Calculated properties

α-cristobalite SiO2(101) with 4.9 single Si-OH groups per nm², reaction O-SiMe3* + ZrCl4 → O-ZrCl3* + SiMe3Cl (inhibitor's displacement; following O-H* + SiMe3(NMe2) → O-SiMe3* + HNMe2; the grafted Si is bonded to one O of the surface), 1.63 nm² cell by ωB97M-V//r2SCAN+rVV10 (remark: not checked against measurements; a higher saddle may lie on the way) → transition-state energy relative to the adsorbed state 1.74 eV, transition-state energy relative to the separated reactants 0.55 eV, E_a,rev (from adsorbed products) 1.46 eV, max(E_j − E_i) over all states i and later states j of the reaction path, including the desorbed state 1.74 eV
β-Si3N4(0001) with a mixed termination of 6.0 NH and 6.0 Cl per nm², etch step (*N)2(*NH)SiCl + HF(g) → (*N)2(*NH)SiF + HCl(g) (HF replacing Cl), 1.50 nm² cell by RPBE//r2SCAN+rVV10 (remark: r2SCAN+rVV10 missed its lab check on barriers) → intrinsic activation barrier (referenced to the adsorbed reactants) 1.82 eV, transition-state energy relative to the separated reactants 1.82 eV, E_a,rev (from adsorbed products) 2.50 eV
Cl-covered Si(001)-2×1 with rebonded SB steps, reaction Si2H6(g) + Cl* → SiH3* + SiH3Cl(g) (exchange with a surface group; the two bonds swap partners) at a surface Si atom that is rebonded to a step, 4.73 nm² cell by HSE06-D3(BJ)//r2SCAN+rVV10 with a ωB97M-V cluster correction (remark: not checked against measurements) → transition-state energy relative to the adsorbed state 2.34 eV, transition-state energy relative to the separated reactants 1.96 eV
2×1-reconstructed Si0.5Ge0.5(100) surface, one Cl per dimer atom, etch step (*Si)2GeCl2 + Cl2(g) → (*Si)GeCl3 + *SiCl (Cl2 breaking the Ge-Si back bond; once the site has reacted with 1 Cl2), at a site where one Ge atom starts bonded to Cl at 2.14, Cl at 2.24, Si at 2.37, Si at 2.46 Å, 1.22 nm² cell by HSE06-D3(BJ)//r2SCAN+rVV10 with a ωB97M-V cluster correction (remark: r2SCAN+rVV10 missed its lab check on barriers; a lower path may exist; includes the strain of a crowded layer; one random arrangement of the alloy) → ΔE‡ relative to the adsorbed state 0.98 eV, transition-state energy relative to the separated reactants 0.75 eV, reverse reaction barrier 3.26 eV, overall activation energy, taken as the largest climb from any state to a later one 0.98 eV
amorphous HfO2 film surface carrying 6.7 fluorine atoms per nm², ligand transfer F* + SnCl4 → Cl* + SnFCl3, which hands Cl to a top Hf atom (originally bonded to 5 F and 1 O), 1.19 nm² cell by rev-vdW-DF2//r2SCAN+rVV10 (remark: r2SCAN+rVV10 missed its lab check on barriers; a higher saddle may lie on the way; a lower path may exist; one patch of a glass that a learned potential made; the barrier may be largely the molecule's release from another site; the surface is metastable, as it has a lower form) → ΔE‡ relative to the adsorbed state 0.82 eV, transition-state energy relative to the separated reactants -0.06 eV, reverse activation barrier relative to the adsorbed products 0.20 eV, largest cumulative energy rise from any state to a later one on the reaction and desorption pathway 1.47 eV